First-principles data

wurtzite-structure GaN with 50% of its cation sites occupied by Gd (stress-free, Ga24Gd24N48 SQS supercell, one configuration) was studied in r2SCAN+rVV10, where its V per cation equals 29.38 Å3, its ratio of lattice constants c/a equals 1.478 and its average internal structural parameter u equals 0.4039.
the gas-phase dissociative ionization e⁻ + iPrOH → (CH3)2COH + H⁺ + 2 e⁻ (parent molecule: isopropanol) was studied in CCSD(T)//ωB97X-D3(BJ), where its thermochemical onset at 0 K equals 17.59 eV.